Computed values

N_O near the a-HfO2/a-InGaZn4O7 interface, depth in a-InGaZn4O7 = 2.7 Å, relative to interface 1; HSE06 (remark: one site in one model; shallow levels aren't counted; includes a wider rearrangement of the stack; a more oxidized form may be more stable; its depth differs with its charge); equilibrium charge state for EF = E_VBM of a-InGaZn4O7 5 e